Computed values

When O-site Cl in wurtzite BeO (charge state +1, free-carrier scattering neglected, directionally averaged) is calculated with r²SCAN + T-matrix and Boltzmann transport (remark: this method missed its lab check on dopants that give free carriers; the defect's scattering is probably a little low), the defect concentration giving Δκ<sub>L</sub>/κ<sub>L</sub>,0 = −10% at 300 K is 1e+19 cm^-3 and the defect concentration giving Δκ<sub>L</sub>/κ<sub>L</sub>,0 = −50% at 300 K is 1.3e+20 cm^-3.

We ran ωB97M-V//ωB97X-D3(BJ) on gaseous Ta(NtBu)F (name: (tert-butylimido)fluorotantalum) (remark: spin-contaminated) and found that its energy change on structural relaxation of the cation after vertical ionization is -0.16 eV and its change in anion energy upon geometry optimization from the neutral structure is -0.31 eV.

When the etch step I(g) → I (on the site's own Ge), with the surface's Ge-I parted (the first reaction of I• near the Ge-Si back bond of (*Si)GeI3) on Si(111) terminated with one H per outermost Si atom (surface area of 1.15 nm² per cell) is calculated with transition-state theory on HSE06-D3(BJ)//r²SCAN+rVV10 with a ωB97M-V cluster correction (remark: r2SCAN+rVV10 missed its lab check on barriers; a barrierless path may exist; another bond may react more easily; its electronic state is in doubt; semilocal DFT tends to lower or remove radicals' barriers), the log10(k/s⁻¹) from the adsorbed state at 25 °C is -11.5, the log10(k/s⁻¹) from the adsorbed state at 250 °C is -1.1 and the log10(k/s⁻¹) from the adsorbed state at 600 °C is 4.4.

When the reaction O-H* + MoO2Cl2 → O-MoOCl2(OH)* on hydroxylated m-ZrO<sub>2</sub>(-111) surface (4.5 bridging OH/nm²) (A = 1.33 nm² per cell) is calculated with ωB97M-V//r²SCAN+rVV10 (remark: r2SCAN+rVV10 missed its lab check on barriers), the transition-state energy relative to the separated reactants is -1.23 eV.